First-principles data

PBEsol on r2SCAN geometries gives Al-for-Ni substitution in amorphous Ni55W45 (average over sites) (remark: not checked against measurements; a learned potential made the glass; only 1 site gave a value; sites were chosen for an easy hop of the host's atom) an activation barrier for a jump into an adjacent vacant Ni site of 0.05 eV. r²SCAN gives Mo on Ni's site in amorphous Ni50Ta50 (mean over sites) (remark: not checked against measurements; a learned potential made the glass; only 1 site gave a value; sites were chosen for an easy hop of the host's atom) an activation barrier for a jump into an adjacent vacant Ni site of 2.22 eV. PBEsol on r2SCAN geometries gives Ru-for-Ni substitution in amorphous Ni55W45 (average over sites) (remark: not checked against measurements; a learned potential made the glass; only 2 sites gave a value; sites were chosen for an easy hop of the host's atom) an activation barrier for a jump into an adjacent vacant Ni site of 0.19 eV. RPBE on r2SCAN geometries predicts that W-for-Ni substitution in amorphous Ni50Ta50 (average over sites) (remark: not checked against measurements; a learned potential made the glass; only 1 site gave a value; sites were chosen for an easy hop of the host's atom) has an activation barrier for a jump into an adjacent vacant Ni site of 2.27 eV.